DFT-r2SCAN run on intermetallic Zr6AgBi2 (P-62m) finished: zirconium 4d occupation number per atom = 3.1, centre of gravity of the occupied Zr 4d states with respect to the Fermi energy = -1.48 eV, silver 4d occupation number per atom = 9.5, centre of gravity of the occupied Ag 4d states with respect to the Fermi energy = -5.83 eV, bismuth 6s occupation number per atom = 1.6, centre of gravity of the occupied Bi 6s states with respect to the Fermi energy = -11.74 eV
DFT-r2SCAN run on intermetallic Lu2Au2In (P4/mbm) finished: lutetium 5d occupation number per atom = 2.2, centre of gravity of the occupied Lu 5d states with respect to the Fermi energy = -2.94 eV, lutetium 4f occupation number per atom = 14, centre of gravity of the occupied Lu 4f states with respect to the Fermi energy = -5.29 eV, gold 5d occupation number per atom = 9.5, centre of gravity of the occupied Au 5d states with respect to the Fermi energy = -5.35 eV
DFT-r2SCAN run on NdMgNi4 (F-43m) finished: neodymium 5d occupation number per atom = 3.0, centre of gravity of the occupied Nd 5d states with respect to the Fermi energy = -2.59 eV, nickel 3d occupation number per atom = 8.9, centre of gravity of the occupied Ni 3d states with respect to the Fermi energy = -1.70 eV
DFT-r2SCAN run on Y2Pt2O7 (Fd-3m) finished: yttrium 4d occupation number per atom = 1.1, occupied Y 4d band center relative to the valence band maximum = -3.78 eV, platinum 5d occupation number per atom = 7.6, occupied Pt 5d band center relative to the valence band maximum = -3.57 eV, oxygen 2p occupation number per atom = 4.9, occupied O 2p band center relative to the valence band maximum = -3.55 eV
DFT-r2SCAN run on Rb2RhTe3O12 (R-3m) finished: tellurium 5p occupation number per atom = 1.2, occupied Te 5p band center relative to the valence band maximum = -6.91 eV, oxygen 2p occupation number per atom = 4.9, occupied O 2p band center relative to the valence band maximum = -3.65 eV
r2SCAN+rVV10 run on C2H8MnN10 (P2_1) finished: hydrogen 1s occupation number per atom = 0.5, occupied H 1s band center relative to the valence band maximum = -6.22 eV
r2SCAN+rVV10 run on C7H6N4O4 (P-1) finished: carbon 2p occupation number per atom = 2.7, occupied C 2p band center relative to the valence band maximum = -5.49 eV, hydrogen 1s occupation number per atom = 0.6, occupied H 1s band center relative to the valence band maximum = -6.98 eV, oxygen 2p occupation number per atom = 4.4, occupied O 2p band center relative to the valence band maximum = -4.13 eV
DFT-r2SCAN run on intermetallic La3PdPt2Pb3 (P-62m) finished: lanthanum 5d occupation number per atom = 2.1, centre of gravity of the occupied La 5d states with respect to the Fermi energy = -2.61 eV, lanthanum 4f occupation number per atom = 0.2, centre of gravity of the occupied La 4f states with respect to the Fermi energy = -2.01 eV, palladium 4d occupation number per atom = 9.3, centre of gravity of the occupied Pd 4d states with respect to the Fermi energy = -3.33 eV
r2SCAN+rVV10 run on C6H12Cl4N2O2Sn (P-1) finished: nitrogen 2p occupation number per atom = 4.1, occupied N 2p band center relative to the valence band maximum = -5.32 eV, hydrogen 1s occupation number per atom = 0.6, occupied H 1s band center relative to the valence band maximum = -5.50 eV, tin 5s occupation number per atom = 1.1, occupied Sn 5s band center relative to the valence band maximum = -6.84 eV
r2SCAN+rVV10 run on intermetallic BaSn2Bi2 (R-3m) finished: barium 5p occupation number per atom = 6.0, centre of gravity of the occupied Ba 5p states with respect to the Fermi energy = -14.45 eV, tin 5s occupation number per atom = 1.7, centre of gravity of the occupied Sn 5s states with respect to the Fermi energy = -6.85 eV, tin 5p occupation number per atom = 2.3, bismuth 6s occupation number per atom = 1.8
r2SCAN+rVV10 run on Ba3As2O (Pbam) finished: oxygen 2p occupation number per atom = 5.3, occupied O 2p band center relative to the valence band maximum = -2.76 eV
DFT-r2SCAN run on intermetallic YPt4Zn2Al (R-3m) finished: yttrium 4d occupation number per atom = 2.1, centre of gravity of the occupied Y 4d states with respect to the Fermi energy = -2.77 eV, platinum 5d occupation number per atom = 9.2, centre of gravity of the occupied Pt 5d states with respect to the Fermi energy = -3.46 eV, zinc 3d occupation number per atom = 10, centre of gravity of the occupied Zn 3d states with respect to the Fermi energy = -7.32 eV
DFT-r2SCAN run on Hf4AuC2N (R-3m) finished: hafnium 5d occupation number per atom = 2.7, centre of gravity of the occupied Hf 5d states with respect to the Fermi energy = -3.55 eV, gold 5d occupation number per atom = 9.5, centre of gravity of the occupied Au 5d states with respect to the Fermi energy = -4.80 eV, carbon 2p occupation number per atom = 3.4, centre of gravity of the occupied C 2p states with respect to the Fermi energy = -3.62 eV
DFT-r2SCAN run on intermetallic Ta2NbPt3 (Pmma) finished: tantalum 5d occupation number per atom = 4.0, centre of gravity of the occupied Ta 5d states with respect to the Fermi energy = -2.77 eV, niobium 4d occupation number per atom = 4.3, centre of gravity of the occupied Nb 4d states with respect to the Fermi energy = -2.73 eV, platinum 5d occupation number per atom = 8.8, centre of gravity of the occupied Pt 5d states with respect to the Fermi energy = -4.36 eV
DFT-r2SCAN run on yttrium cobalt copper germanide (Y2CoCuGe4) (Amm2) finished: yttrium 4d occupation number per atom = 2.2, centre of gravity of the occupied Y 4d states with respect to the Fermi energy = -2.73 eV, cobalt 3d occupation number per atom = 8.0, centre of gravity of the occupied Co 3d states with respect to the Fermi energy = -1.68 eV, copper 3d occupation number per atom = 9.7, centre of gravity of the occupied Cu 3d states with respect to the Fermi energy = -3.88 eV
r2SCAN+rVV10 run on Pr7C3I10 (P-1) finished: praseodymium 5d occupation number per atom = 2.1, carbon 2p occupation number per atom = 3.1, iodine 5p occupation number per atom = 5.3, centre of gravity of the occupied I 5p states with respect to the Fermi energy = -4.34 eV
DFT-r2SCAN run on AgPb(SeO3)2 (C2/c) finished: selenium 4p occupation number per atom = 2.1, occupied Se 4p band center relative to the valence band maximum = -5.26 eV, oxygen 2p occupation number per atom = 4.9, occupied O 2p band center relative to the valence band maximum = -3.22 eV
DFT-r2SCAN run on intermetallic Ba2LaRh (P4/nmm) finished: barium 5p occupation number per atom = 6.0, centre of gravity of the occupied Ba 5p states with respect to the Fermi energy = -14.60 eV, lanthanum 5d occupation number per atom = 2.1, centre of gravity of the occupied La 5d states with respect to the Fermi energy = -2.00 eV, lanthanum 4f occupation number per atom = 0.2, centre of gravity of the occupied La 4f states with respect to the Fermi energy = -1.85 eV
DFT-r2SCAN run on BaPd2In9 (P6/mmm) finished: barium 5p occupation number per atom = 6.0, centre of gravity of the occupied Ba 5p states with respect to the Fermi energy = -14.89 eV, palladium 4d occupation number per atom = 9.3, centre of gravity of the occupied Pd 4d states with respect to the Fermi energy = -3.97 eV, indium 5s occupation number per atom = 1.2, centre of gravity of the occupied In 5s states with respect to the Fermi energy = -5.52 eV
DFT-r2SCAN run on iron nickel antimonide (FeNiSb4) (P2/m) finished: antimony 5p occupation number per atom = 3.3, centre of gravity of the occupied Sb 5p states with respect to the Fermi energy = -3.30 eV
DFT-r2SCAN run on GaOF (P4_12_12) finished: fluorine 2p occupation number per atom = 5.5, occupied F 2p band center relative to the valence band maximum = -3.52 eV
DFT-r2SCAN run on Sc3MoC4 (Immm) finished: scandium 3d occupation number per atom = 1.8, centre of gravity of the occupied Sc 3d states with respect to the Fermi energy = -2.67 eV, molybdenum 4d occupation number per atom = 5.1, centre of gravity of the occupied Mo 4d states with respect to the Fermi energy = -2.48 eV, carbon 2p occupation number per atom = 3.3, centre of gravity of the occupied C 2p states with respect to the Fermi energy = -4.34 eV
DFT-r2SCAN run on barium palladium copper phosphide (BaPdCu5P2) (P4/mmm) finished: phosphorus 3p occupation number per atom = 4.4, centre of gravity of the occupied P 3p states with respect to the Fermi energy = -3.66 eV
DFT-r2SCAN run on langasite-type La3Ga5ZrO14 finished: gallium 4p occupation number per atom = 0.8, occupied Ga 4p band center relative to the valence band maximum = -2.86 eV, zirconium 4d occupation number per atom = 1.7, occupied Zr 4d band center relative to the valence band maximum = -2.61 eV, oxygen 2p occupation number per atom = 4.9, occupied O 2p band center relative to the valence band maximum = -1.63 eV